Calculated properties

formula  system  functional  remark  local density of states at the Fermi energy in cation plane 7 [per eV per cation]  local density of states at the Fermi energy in cation plane 8 [per eV per cation]
wurtzite-type Ga0.67Sc0.33N(0001) capacitor with N-terminated HfN(111) electrodes at zero bias  8 cation monolayers, alloy ordered with zigzag chains of the minor cation, misfit taken up by straining the rocksalt HfN, atomically abrupt interfaces, no domain walls, numbering starts at the interface with negative polarization charge  r2SCAN+rVV10  not checked against measurements; an electrode reconstructed  0.00080  0.0040